First-principles data

reactant complex of the gas-phase ligand exchange Mo((CH3)3CN)2Cl2 + BH3 → MoH((CH3)3CN)2Cl + BH2Cl, singlet state by ωB97X-D3(BJ) → B–Cl distance (bond formed in the reaction) 3.51 Å, Mayer bond order of the B–Cl bond formed in the reaction 0.00
Ni(iPr-dad)2 adsorbed on Ni(111), iPr-dad: 1,4-diisopropyl-1,4-diazabutadiene by rev-vdW-DF2 (remark: this method missed its lab check) → energy of adsorption (negative = exothermic) -2.99 eV
monoclinic zirconium oxide (space group P2_1/c, no. 14), N at an interstitial site (N_i), spin magnetic moments of 0 and 1 μB in charge states +1 and 0, respectively, metastable in charge state +1 by HISS (remark: a lower electronic state was found; one charge is never the lowest (negative U); the host also self-traps holes; such values missed their lab check) → vertical photoluminescence energy for hole capture at charge 0 0.64 eV
a single Sb adatom at a B step (with a triangular microfacet) of Au(111) by r2SCAN+rVV10 → step-foot site energy referenced to the terrace -0.498 eV
SiH2Cl2* → SiH2Cl* + Cl*, Co/Si-terminated CoSi(100), 2.6 acac nm⁻² precoverage, 1.56 nm² cell, acac: acetylacetonate by harmonic transition-state theory on optB88-vdW//rev-vdW-DF2 (remark: the same calculation in rev-vdW-DF2 missed its lab check on clean surfaces' barriers; the barrier may be too low, as DFT didn't follow the whole path) → base-10 logarithm of the per-site reverse rate constant in s⁻¹ at 300 °C and unit coverages 0.3, log₁₀ of the reaction probability per gas-surface collision at 300 °C, without blocking by the layer -8.6
fluorinated MgO(111) holding 13.1 bridging F and 4.4 adsorbed HF, both per nm², periodic surface cell, 0.92 nm² in area by r2SCAN+rVV10 (remark: a rebuilt layer, which a real surface needn't reach; from a provisional projection) → mean ICOHP of the intact back bonds to F, O before the modification (lifted surface Mg bonded to 1 F of the added atoms) -1.32 eV, mean ICOHP of the intact back bonds to F, O after the modification (lifted surface Mg bonded to 1 F of the added atoms) -1.30 eV
ordered Hf0.5Zr0.5O2 (space group Pc, no. 7), Y–C complex (Y_Zr–C_O), ferroelectric orthorhombic phase with alternating (001) planes of Hf and Zr, q = +1, at the O site neighboring 2 Zr at 2.04–2.16 Å and 1 Hf at 2.13 Å by r²SCAN → Bader charge of one O atom 2.3 Å from the defect center -1.21 e, Bader charge of one O atom 2.4 Å from the defect center -1.33 e, Bader charge of one O atom 2.5 Å from the defect center -1.32 e, Bader charge of one O atom 2.6 Å from the defect center -1.21 e, Bader charge of one Hf atom 2.7 Å from the defect center 2.44 e, Bader charge of one O atom 2.7 Å from the defect center -1.33 e
the reaction 15 NiSi2(s) + Ni(EtCp)2(g) → 16 NiSi(s) + 14 SiC(s) + 9 H2(g) by rev-vdW-DF2 (remark: this method missed its lab check, putting depositions too far uphill) → reaction energy (electronic) -9.61 eV, reaction Gibbs energy at 200 °C with all gaseous species at partial pressures of 1 bar -14.82 eV, reaction Gibbs energy at 300 °C with all gaseous species at partial pressures of 1 bar -15.48 eV, reaction Gibbs energy at 400 °C with all gaseous species at partial pressures of 1 bar -16.17 eV
amorphous indium zinc oxide with an atomic In:Zn ratio of 5:1, In atom (bonded to 6 O; 2.63 Å from the defect) at interstitial H (charge +1; as a hydroxyl; nearest metals In at 2.5 Å, In at 2.6 Å, In at 2.7 Å, In at 2.8 Å and In at 3.2 Å) by r²SCAN (remark: such values missed their lab check, which had only other elements; a learned potential made the glass; the sign means little, as η is near 1) → ¹¹⁵In quadrupolar coupling constant C_Q -167 MHz, quadrupole asymmetry parameter η 0.96
aluminium nitride (AlN), Re atom occupying an Al lattice site (Re_Al), charge -1, spin 5/2, about C3v symmetry, nucleus: Al with 4 N at 1.88 to 1.90 Å, 5.3 Å from the atom with the most spin, mean of 6 alike by r2SCAN on HSE06 geometries → ²⁷Al CQ 2.04 MHz, ∫(ρ↑ − ρ↓) dV over the atom's Voronoi cell 0.003 electrons
bare TiN (100) substrate, surface Ti atom (bonded to 5 N, and to I of the adsorbate; 0.1 Å below the adsorbate-free surface's top heavy atom) beside intact adsorbed HI, 0.86 nm⁻² coverage by r2SCAN+rVV10 (remark: at best metastable, as a reacted form is lower) → Ti-N bond length (min) 2.01 Å, longest Ti–N bond 2.14 Å, r(Ti_surf–I_ads) 3.25 Å
Ga at the Σ5 (210)[001] symmetric tilt grain boundary in bcc Mo, one solute atom per 0.89 nm² by RPBE (remark: only its sign in r2SCAN was checked against measurements) → change in Griffith work of interfacial separation per solute atom (Rice-Wang, negative if embrittling), solute at the energetically preferred site on either fracture surface -1.17 eV
Ru(0001) (clean surface), O atom (bonded to C) of intact adsorbed COS, 0.99 nm⁻² coverage by r2SCAN ΔSCF on r2SCAN+rVV10 geometries (remark: not checked against measurements; at best metastable, as a reacted form is lower) → O 1s binding energy shift relative to O bonded to C in gas-phase COS (work function of the adsorbate-free surface added) -2.56 eV, O 1s BE shift, initial-state part (adsorbate-free surface WF added, reference: O bonded to C in gas-phase COS) 1.08 eV, O 1s BE shift due to final-state effects, referenced to O bound to C in COS vapor (WF of the adsorbate-free surface added to the BE) -3.64 eV
wet-etch reaction in which liquid water breaks the Si-Si bond of silicon modeled as a Si(OH)3-SiH2F cluster, pure water, 3 explicit water molecules added, via the associative pathway by ωB97M-V/C-PCM//B3LYP-D4 (remark: this method missed its lab check; the change with temperature is unreliable) → log10 of the per-bond transition state theory rate in s⁻¹ at 80 °C in pure H2O -4.1, log10 of the per-bond transition state theory rate in s⁻¹ at 160 °C in pure H2O -2.7
reaction Rh(C2H4)2(acac)* + O* → Rh(CH3C(O)CHC(CH2)O)(C2H4)2* + OH* on Rh(111) precovered with 7.6 O per nm², 1.57 nm² cell, acac: acetylacetonate by harmonic transition-state theory on RPBE//rev-vdW-DF2 (remark: the layer has a lower arrangement that the search missed; the layer rearranges into a higher form than its reference, and a lower one may exist; the search may have missed a lower arrangement of the layer; may be too fast, as any rise to the separated fragments isn't counted) → log10 k_fwd (s⁻¹ per site, unit coverages) at 200 °C -12.5, log10 k_fwd (s⁻¹ per site, unit coverages) at 300 °C -8.4, log10 k_fwd (s⁻¹ per site, unit coverages) at 400 °C -5.5
α-Al2O3 (1-102) surface without adsorbates, etch step *Al + *OH + HF(g) → *Al-F + H2O(g) (HF turning OH into H2O; once the site has reacted with 1 HF), simulation box with 1.22 nm² in-plane area by RPBE//r2SCAN+rVV10 (remark: not checked against measurements) → energy change on adsorption of the intact reactant (negative if bound) -0.84 eV, overall reaction energy (isolated reactants to isolated products) 1.02 eV, ΔE (separated reactants → adsorbed products) -0.31 eV
non-crystalline GeSe2, one NH3 molecule, at the bottleneck of one simulation cell, centered 2.26 Å from the nearest atom of the unperturbed glass, shortest guest–host contact H···Se 2.66 Å by r2SCAN on r2SCAN+rVV10 geometries (remark: not checked against measurements; a learned potential made the glass; one of the path's saddles is unconfirmed, so the barrier may be too low; a lower path may be missing) → permeation activation energy EP (maximum along the most favorable pathway through the glass, measured from the free gas) 0.54 eV, ETS − E_min for diffusion (TS: highest point of the easiest path through the glass, min: lowest-energy site) 1.11 eV
the gas-phase protolysis Hf(CH3O)4 + PH3 → Hf(CH3O)3(PH2) + CH3OH by PW6B95-D3(BJ)//ωB97X-D3(BJ) (remark: the same calculation in ωB97M-V missed its lab check on activation energies; the saddle lies below the separated products) → ΔH‡ (298 K, singlet path, vs. separated reactants) 103.0 kJ/mol
diamond (carbon), S–S complex (S_C–S_C), defect charge -1, Cs point symmetry by HSE06 at r2SCAN's lattice → average distance between the defect S atom and 2 neighboring C atoms 1.653 Å
alpha-quartz GeO2 (space group P3121), Si on Ge's site next to Si on Ge's site, charge 0, C1 symmetry, local vibrational mode: the 6th highest of 16 by r²SCAN (remark: its lab check passed, but had no case like this; may lie within the host's longitudinal optical band) → isotopic shift of the harmonic frequency on replacing both ²⁸Si atoms of the defect with ³⁰Si -6.4 cm⁻¹
In-Ga-Zn oxide (amorphous, 1:3:2 metal atomic ratio), O atom (neighbours Ga at 1.86 Å (which has 3 O), In at 2.08 Å (4 O), In at 2.15 Å (5 O); 2.6 Å from the defect) at an O vacancy holding one H (charge 0; as H on metal; the missing O was bonded to 1 In and 2 Ga; nearest metals Ga at 1.7 Å, In at 2.2 Å, Ga at 2.8 Å, Ga at 2.8 Å and Ga at 3.3 Å) by HSE06 on r2SCAN geometries (remark: not checked against measurements; a learned potential made the glass; this form is never the stable one in HSE06) → ¹⁷O isotropic hyperfine coupling constant -50.3 MHz, principal ¹⁷O HFCC (smallest in magnitude) -37.2 MHz, intermediate-magnitude ¹⁷O A-tensor principal component -37.7 MHz, principal ¹⁷O HFCC (largest in magnitude) -76.1 MHz
In-Ga-Zn oxide (amorphous, 5:1:6 metal atomic ratio), O atom (bonded to 4 Zn; 3.66 Å from the defect) at interstitial H (charge -1; as a hydroxyl; nearest metals Zn at 2.2 Å, Zn at 2.4 Å, In at 2.5 Å, Zn at 2.7 Å and In at 2.7 Å) by r²SCAN (remark: not checked against measurements; a learned potential made the glass; it may ionize in a larger cell; metals trap two of the electrons, and in HSE06 such forms are almost never as stable as charge +1; without the cell's charged background, about 0.2 eV higher per unit of positive charge; with the core hole its sign may differ) → O 1s BE shift (initial state only) vs. mean O BE of the defect-free film -0.30 eV, ΔEB(O 1s, initial state) with respect to the same site in the defect-free cell -0.17 eV
near-interfacial N atom occupying one C site in a stack of SiO2 on the polar planes of 4H-SiC, in 4H-SiC, 3.9 Å from Si-face SiO2/4H-SiC(0001) interface 1, site coordinated by 4 Si by TASK (remark: one site in one model; the same calculation in HSE06 missed its lab check) → position of the +1/-1 charge transition level relative to the valence-band maximum of 4H-SiC 2.88 eV
amorphous In-Ga-Zn oxide (In:Ga:Zn = 1:1:4), O atom (bonded to 2 Ga and 2 Zn; to 2 Ga and 1 Zn without the defect; 3.35 Å from the defect) at interstitial H (charge -1; as a hydroxyl; nearest metals Zn at 2.3 Å, Zn at 2.5 Å, Zn at 2.5 Å, Zn at 2.6 Å and Ga at 2.9 Å) by r²SCAN (remark: not checked against measurements; a learned potential made the glass; it may ionize in a larger cell; metals trap two of the electrons, and in HSE06 such forms are almost never as stable as charge +1; includes a lasting rearrangement of the glass; without the cell's charged background, about 0.2 eV higher per unit of positive charge; with the core hole its sign may differ) → O 1s BE shift (initial state only) vs. mean O BE of the defect-free film 0.06 eV, ΔEB(O 1s, initial state) with respect to the same site in the defect-free cell 0.00 eV